amorphous Al2O3 with 7.2 OH per nm², reaction Mo(cht)(CO)3 → Mo(cht)(CO)2* + CO (Mo(cht)(CO)3 = tricarbonyl(cycloheptatriene)molybdenum) at a full inhibitor layer of butylphosphonic acid (bound by BuPO3H2 + OH* → PC4H10O3* + H2O; 5.4 per nm²), 1.11 nm² cell, gas at 10 Pa; transition-state theory on HSE06-D3(BJ)//r²SCAN+rVV10 (remark: not checked against measurements; from a constrained structure, not a true saddle; one patch of a glass that a learned potential made; the final products' energy is unknown; the reference layer relaxed to a lower form; the slab has a lower form; with estimated vibrations); log10 of the net rate per site in s⁻¹, ignoring competing reactions (150 °C): -159.1; log10 of the net rate per site in s⁻¹, ignoring competing reactions (250 °C): -129.2; log10 of the net rate per site in s⁻¹, ignoring competing reactions (350 °C): -108.8